Simulation summary

[HSE06@PBE] GaPSe4 (I-4), (100) surface, 6.0 Å film: computed smallest direct gap = 2.519 eV
[HSE06@PBE] ZrSn2GeO8 (I-4): computed band gap = 3.90 eV
[HSE06] SnPt3S8 (P-3m1), sheet, 2 layers: ionization potential = 6.38 eV
[HSE06@PBE] rhombohedral NaAsF6 (R-3), P substituting for As, 1 in 4: computed widest gap near the Fermi level = 7.538 eV, computed gap between filled and empty levels = 7.538 eV
[PBE] 1H-CaAlSi (P6̄m2, no. 187): density of states within about 0.2 eV of the Fermi level = 0.349 states/eV per atom, mean Fermi velocity = 6.524 10⁵ m/s
[r2SCAN] PtAs (P6₃/mmc, no. 194), Ge at the As position, doped with 12.5% germanium: density of states within about 0.4 eV of the Fermi level = 0.456 states/eV per atom
[r2SCAN] ordered Mg₀.₅Cd₀.₅S (R3̄m, no. 166), neutral vacancy on the S sublattice, 28-atom simulation cell, with respect to the elemental phases: formation energy = 2.95 eV
[HSE03] wurtzite MgTe (P6₃mc, no. 186), P at the Te position, site fraction 1/18 (remark: doubtful): net spin moment of the cell = 1 μB